Simulation summary

r²SCAN gives Si substituting for Ta at the (10-11) twin boundary in WC-type TaN (substituting for Ta 1.0 Å from the boundary plane, one solute atom per 0.90 nm²) (remark: not checked against measurements) a segregation energy relative to a substitutional site in bulk TaN (negative = favorable segregation) of -1.33 eV.